## VFe2Pt6 (Fmmm)
PBEsol+DMFT results
theoretical bandgap energy: 0.00 eV

## InKBr<sub>3</sub> (P-3), Tl<sub>In</sub> center (site 2 of 2), 1 in 8
HSE06 results
substitution energy E<sub>sub</sub>: 0.88 eV

## ReMo<sub>3</sub>TaS<sub>10</sub> (Cm)
PET-MAD-S 1.6+D3(BJ) (machine-learned potential) results
formation energy per atom: -1.02 eV atom⁻¹

## disodium acetylide (NaC) (Immm), (0 1 0)-oriented surface, 13.5 Å film
r2SCAN results
surface formation energy: 0.57 J m-2

## CuPd<sub>6</sub>Fe<sub>2</sub> (Fmmm)
HSE06 results
net magnetic moment μ: 0.99 μB/atom

## Ni<sub>2</sub>Y<sub>2</sub>Se (R-3m), (11-20)-oriented surface, 7.8 Å film
PBEsol results
E<sub>vac</sub> − E<sub>F</sub>: 3.55 eV

## YAg2Al (Fm-3m), (110) surface, 4.8 Å film
LDA results
remark: doubtful: it includes the strain energy of another functional's geometry
surface formation energy: 1.41 J m-2

## GaBN2 (P3m1), (11-20) surface, 4.3 Å film
AM05 results
remark: doubtful: it includes the strain energy of another functional's geometry
surface formation energy: 1.22 J m-2

## WTi<sub>4</sub>Hf (Cmmm)
PET-MAD-S 1.6 (machine-learned potential) results
arithmetic mean of the Voigt and Reuss shear moduli: 42.93 GPa
Young's modulus (Voigt–Reuss–Hill average): 114.3 GPa
frequency of the highest optical mode at Γ in the computed cell: 232.0 1/cm
alloy formation enthalpy from the Cmmm parent compounds Ti<sub>5</sub>W and Hf<sub>5</sub>W: 3.802 meV per atom
ν<sub>VRH</sub>: 0.332
longitudinal sound velocity v<sub>l</sub> (polycrystalline): 4.474 km s⁻¹

## CaSO4 (P6422)
HSE06 results
theoretical largest gap near E<sub>F</sub>: 7.571 eV
theoretical energy of the lowest unoccupied state relative to the highest occupied state: 7.571 eV

## CsF<sub>2</sub> (I4/mmm), (0 0 1)-oriented surface, 10.7 Å film
PBEsol results
E<sub>vac</sub> − E<sub>F</sub>: 6.95 eV

## Nb<sub>2</sub>La<sub>2</sub>O<sub>5</sub>S<sub>2</sub> (I4/mmm)
SevenNet-0 (machine-learned potential) results
formation energy per atom: -2.61 eV atom⁻¹

## HoOH (F-43m), (1 1 0)-oriented surface, 3.7 Å film
HSE06 results
net magnetic moment μ: 1.33 μB/atom

## La2Cu3Ge (Fmmm), neutral La vacancy (next to 8 Cu and 4 Ge), 36-atom cell
r2SCAN results
DOS near E<sub>F</sub> (about ±0.4 eV): 0.598 states/eV per atom

## dinickel silicide (Ni<sub>2</sub>Si), (100) surface slab, about 8 Å thick, with Co for the outermost Ni
PBEsol+SOC results
DOS near E<sub>F</sub> (about ±0.2 eV): 0.557 states/eV per atom
largest local magnetic moment (spin contribution): 0.724 μ_B
magnitude of the largest atomic orbital magnetic moment: 0.066 μ_B

## KAs<sub>4</sub>O<sub>6</sub>Br (P6/mmm), V<sub>As</sub><sup>×</sup> center, 36-atom cell
HISS results
theoretical largest gap near E<sub>F</sub>: 3.191 eV
largest local magnetic moment (spin contribution): 0.358 μ_B